r²SCAN, for the best-conducting or the mean polarisation predicts that Ti4CO (space group I41md) (remark: above a zero of ε1 at 1.48 eV that is too damped to count) has a lowest plasmon energy (best-conducting or mean polarization) of 15.71 eV. r²SCAN, with independent particles predicts that Sr2CuCoN2 (space group Pmmm) has a 193 nm k value of the film of 0.98, a n_film(193 nm) of 1.50 and an absorber thickness for OD = 3 at λ = 193 nm of 110 nm. DFT-HSE06 predicts that CuIn2AsTe2 (space group Cc) has an average volume per atom of 29.9 Å³/atom. perturbation theory (r²SCAN) gives BiScTeO6 (space group P-31c) an ε∞ used in AMSET of 4.7. BSE on r²SCAN gives GaAlN2 (space group P3m1) a linear dichroism at the N 1s absorption edge of 1.76 Mb and an energy of the first N K-edge peak below the conduction band minimum (BSE) of -1.3 eV. r²SCAN+rVV10 predicts that the (1-10) surface of (C4H4N2)(C2I2) (space group P-1) has a surface energy per unit area of 0.11 J m⁻². r²SCANh predicts that LuZnGaO4 (space group R3m) has a net spin moment of 0.00 Bohr magnetons per atom. r²SCAN+rVV10 gives CdAlBiTe (space group R3m) an average volume per atom of 33.0 Å³/atom. r²SCAN+rVV10 predicts that the SrMg5Bi4 (0001) surface (space group P-3m1) has a surface energy per unit area of 0.41 J m⁻². DFT-r2SCAN gives Lu5NiPb3 (space group P63/mcm) a density of 11.48 g/cc, a decomposition energy (negative if stable) of 12 meV/atom, a crystal binding energy relative to isolated atoms of 4.42 eV per atom and a density of states at the Fermi energy of 0.65 per eV per atom. r²SCAN+rVV10 gives CaLa2Te4 (space group I-42d) a net spin moment of 0.00 Bohr magnetons per atom. r²SCAN, harmonic predicts that Y4In2O (space group I4/mmm) (element: O) has a r2SCAN rms vibrational amplitude of O per Cartesian direction at 298 K of 0.255 Å. r²SCAN+rVV10 gives La2Ni2Te (space group P-6m2) a net spin moment of 0.00 Bohr magnetons per atom. DFT-PBEsol gives the La3TiO (100) surface (space group Pm-3m) a surface energy per unit area of 0.93 J m⁻². r²SCAN+rVV10 gives KLi2As (space group Pmmn) a K0 of 23 GPa. DFT-r2SCAN gives SrMgH4 (space group Cmc21) an E_form of -0.49 eV per atom. G0W0 from r²SCAN predicts that GaSbSe3 (space group Pnma) has an electron complexity factor (G0W0) of 1, a G0W0 electron effective mass along the lightest direction of 0.40 mₑ, a maximum eigenvalue of the G0W0 electron effective mass tensor of 1.00 mₑ, an assured electron complexity factor (G0W0) of 1 and an assured m*_DOS,e (G₀W₀) of 0.51 mₑ. DFT-r2SCAN predicts that ThAl3 (space group P63/mmc) has a net spin moment of 0.00 Bohr magnetons per atom. DFT-r2SCAN gives the Fe6SiB2 (11-21) surface (space group P-62m) a surface energy per unit area of 2.05 J m⁻². DFT-r2SCAN predicts that the NdZnGa3 (110) surface (space group I4mm) has a WF of 3.85 eV. DFT-r2SCAN gives the Er3Cu4Ge4 (114) surface (space group Immm) a surface energy per unit area of 1.45 J m⁻². DFT-r2SCAN predicts that TmYO3 (space group C2) has an average volume per atom of 14.4 Å³/atom. DFT-r2SCAN gives Pm2SiO4Se (space group Pbcm) an average volume per atom of 15.1 Å³/atom. DFT-r2SCAN gives ScNiGe (space group Pnma) a lowest mode Grüneisen parameter among Γ-point phonons above 50 cm⁻¹ of 0.62, a −∂ln ω/∂ln V of the highest-frequency phonon at Γ of 1.80, a slope of wavenumber versus pressure for the highest mode at the Brillouin zone centre of 3.96 cm⁻¹ per GPa, a maximum zone-center phonon frequency without the nonanalytic correction of 289 cm^-1, a Raman pressure coefficient ∂ω/∂p (highest-frequency Raman line) of 3.96 cm⁻¹ per GPa and a bulk modulus under hydrostatic pressure of 132 GPa.